First-principles data

| crystal | method | electron barrier from the first layer into the second [eV] | calculated first layer's gap [eV] | calculated second layer's gap [eV] |
|---|---|---|---|---|
| β-(In$_{x}$Ga$_{1-x}$)$_{2}$O$_{3}$ (x = 0.125)/β-AlIn$_{x}$Ga$_{1-x}$O$_{3}$ (x = 0.25) heterojunction, coherently strained to ($\bar{2}$01)-oriented β-Ga$_{2}$O$_{3}$ | a dielectric-dependent hybrid+SOC | 0.661 | 4.871 | 5.746 |